Calculated properties

r²SCAN gives Gd2RuPd [Fm-3m] a net magnetization of 3.54 Bohr magnetons per atom.
optB86b-vdW predicts that LiSbO2 [C2/c, #15] has a net magnetization of 0.00 Bohr magnetons per atom.